Computed values

anatase TiO2 [I41/amd], Ag on Ti's site, in the growth that favours it most, with chemical potentials relative to the elements of 0 eV for Ag and -7.8 eV for Ti by r2SCAN with HSE06 band edges (remark: not checked against measurements) -> E_form at the VBM (q = -3) 10.60 eV, defect formation energy E^f for a mid-gap Fermi level 4.05 eV
gas-phase dissociative ionization e⁻ + SiEt(OMe) → Si(OMe) + C2H5⁺ + 2 e⁻ by B2GP-PLYP-D3(BJ)//ωB97X-D3(BJ) (remark: not checked against measurements) -> Eth (thermochemical, 0 K) 10.96 eV
gas-phase reaction CH3CH2CH2CH2CH3 → CH3CH2CH2CH2 + CH3 by CCSD(T)//PBE0-D3(BJ) (remark: not checked against measurements) -> heat of reaction, ΔH, at 298 K 370.4 kJ mol⁻¹
gaseous TiS⁻, doublet, anion of: titanium monosulfide by ωB97X-D3(BJ) -> internuclear separation R(Ti–S) 2.125 angstrom